DFT results

Si-on-C substitution near the SiO2/4H-SiC interface in polar-face model 3 (SiO2 on C-face 4H-SiC(000-1), interface 2, 3.0 Å deep in the 4H-SiC, site with 4 Si neighbours) was studied in HSE06 hybrid DFT (remark: one site in one model; this method missed its lab check), where its isotropic C-13 hyperfine parameter of the atom with the largest spin population, charge -1 equals 59.8 MHz.
a zero-bias junction of FE ZrO2(001) (Pca2_1) with Ti-terminated TiN(111) on both sides (8 cation planes thick, rock-salt TiN strained to fit the film, abrupt single-domain model, polarization counted from cubic fluorite, with 1 O added for each outermost cation at its top interface, polarized away from the top interface) was studied in LDA on r²SCAN+rVV10 geometries (remark: not checked against measurements; a band edge is near the Fermi level in r2SCAN+rVV10, so carriers may spill into the film in the reference capacitor; electrons in the film probably pin an interface's barrier in the reference capacitor), where its top-contact Schottky barrier for electrons minus that of the stoichiometric contact equals 0.44 eV.